Simulation summary

V_O–Cl pair near the monoclinic HfO2(001)/amorphous SiO2 heterointerface, at a depth of 0.7 Å in monoclinic HfO2 from interface 1 by HSE06 hybrid DFT (remark: one site in one model; not checked against measurements) → energy required to remove the Cl atom to a free neutral atom at fixed defect charge 0 2.19 eV, binding energy (positive if bound) relative to a free Cl atom (Fermi level at the CBM of monoclinic HfO2) 2.46 eV